Calculated properties

gaseous WO2F2 (name: difluorodioxotungsten) was studied in B2GP-PLYP-D3(BJ)//ωB97X-D3(BJ) (remark: not checked against measurements; spin-contaminated), where its vertical ionization energy equals 12.61 eV.
Within r2SCAN+rVV10, the etch step (*O)2SiF2 + HF(g) → (*O)SiF3 + *OH (HF breaking the Si-O back bond, with a neighbouring group of the surface as the proton's relay; once the site has reacted with 1 HF) on amorphous SiO2 surface with 1.4 free OH/nm² (at the Si that starts bonded to F at 1.58, F at 1.58, O at 1.59 and O at 1.60 Å, whose 1.60 Å bond breaks, 1.45 nm² cell) (remark: one patch of a glass that a learned potential made; one site of one small amorphous model; the surface is metastable, as it has a lower form) is found to have an E_HOMO − E_vac of the slab before reaction of -8.13 eV and a slab conduction band minimum (CBM) including surface states, relative to vacuum, before reaction of -2.26 eV.
dissociative electron ionisation of an isolated SiH2(CF3) molecule giving neutral SiH(CF3), H⁺ and 2 outgoing electrons was studied in CCSD(T)//ωB97X-D3(BJ) (remark: not checked against measurements), where its reaction threshold energy from thermochemistry at 0 K equals 16.41 eV.
Hacac (enol) on bare InP(110) (coverage 0.68 per nm², intact) was studied in r2SCAN+rVV10 (remark: this method missed its lab check), where its adsorption energy (negative if bound) equals -1.13 eV.
Within r2SCAN meta-GGA, a Ga atom (bonded to 4 O at 1.85 to 1.88 Å) in amorphous In-Ga-Zn oxide (In:Ga:Zn = 1:2:1) (defect-free, quenched sample 2) (remark: such values missed their lab check; a learned potential made the glass) is found to have a C_Q(⁷¹Ga) of -5.9 MHz and a quadrupole asymmetry parameter η of 0.84.
the CH4 adsorption complex on OH-covered amorphous InGaZnO4, with 6.9 OH groups/nm² (coverage 0.86 per nm², intact) was studied in r2SCAN+rVV10 (remark: one small patch, and a learned potential made the glass; the surface is metastable, as it has a lower form), where its nearest nonbonded approach of adsorbate C to surface H equals 2.35 Å and its maximum change in C–H bond length upon adsorption equals 0.004 Å.
An Er substitutional (Er_Si) in c-Si (charge -1, Er relaxed off the site) was studied in r2SCAN + T-matrix (remark: not checked against measurements; rough, as an atom is too loosely held to be harmonic), where its phonon-scattering resonance frequency f_res equals 0.98 THz.
WNi4 in I4/m (r2SCAN structure) was studied in PBEsol + Boltzmann transport with a constant mean free path (remark: the same calculation in r2SCAN missed its lab check), where its ordinary Hall coefficient for B ∥ a and ω_cτ ≪ 1 at 295 K (R_H < 0 for electrons) equals 0.569 ×10⁻¹⁰ m³/C, its R_H (ordinary, B → 0, B ∥ c, T = 295 K, negative if electron-like) equals 1.54 ×10⁻¹⁰ m³/C and its ordinary Hall coefficient R_0 in the weak-field limit at 295 K, averaged over directions (negative for electron-like carriers) equals 0.893 ×10⁻¹⁰ m³/C.
The reaction Mo(PhEt)2 → Mo(PhEt)* + PhEt* (Mo(PhEt)2 = bis(ethylbenzene)molybdenum) at a full inhibitor layer of butanal (bound by butanal → C4H7O* + ½ H2; 5.6 per nm²), less one molecule per cell, on clean (100) surface of TiN (1.78 nm² cell) was studied in rev-vdW-DF2//r2SCAN+rVV10 (remark: not checked against measurements; from a constrained structure, not a true saddle), where its transition-state energy relative to the separated reactants equals 7.77 eV, its activation barrier from the adsorbed state equals 8.54 eV and its ΔE‡ shift of the TS level by the inhibitor (inhibited − uninhibited, best site on each) equals 7.56 eV.
Within RPBE//rev-vdW-DF2, MoF6 adsorbed on Mo(110) precovered with 14.3 Zn per nm² (1.12 nm² cell) (remark: the same calculation in rev-vdW-DF2 missed its lab check on clean surfaces) is found to have an adsorption energy E_ads (negative = bound) of -0.85 eV and a ΔE_ads relative to the clean surface (positive = weaker adsorption) of 0.61 eV.
An O atom (bonded to 1 Ga and 3 Zn at 1.97 to 2.06 Å) in amorphous In-Ga-Zn oxide (In:Ga:Zn = 2:1:3) (defect-free, quenched sample 2) was studied in r2SCAN meta-GGA (remark: such values missed their lab check; a learned potential made the glass), where its electric quadrupole coupling constant C_Q of the O-17 nucleus equals 3.56 MHz and its quadrupole asymmetry parameter η equals 0.26.
Within transition-state theory on rev-vdW-DF2//r2SCAN+rVV10 (no better than guessing on published processes), the initial uptake of dimethylbis(methylcyclopentadienyl)hafnium with no inhibitor on H-Si(100) (2×1, singly terminated dimer atoms) relative to a-SiO2 at a surface OH coverage of 4.1 nm⁻² (precursor at 10 Pa) (remark: this method missed its lab check on sticking probabilities; first steps on ideal surfaces, not a film's selectivity; one patch of a glass that a learned potential made; the slab has a lower form; this approach missed its lab check on selectivity) is found to have a log10 of the ratio of the uptake rate on H-terminated Si to that on SiO2 at 150 °C of -10.4, a log10 of the ratio of the uptake rate on H-terminated Si to that on SiO2 at 250 °C of -8.3 and a log10 of the ratio of the uptake rate on H-terminated Si to that on SiO2 at 350 °C of -6.9.